Calculated properties

NiCu2Al (R3m), (11-20) surface plane, 7.9 Å film | N12 | DOS within ~0.2 eV of E_F 0.489 states/eV per atom
L12 Ni3Sn, (111) surface plane, 4.2 Å film | DFT (PBEsol) | DOS within ~0.2 eV of E_F 1.601 states/eV per atom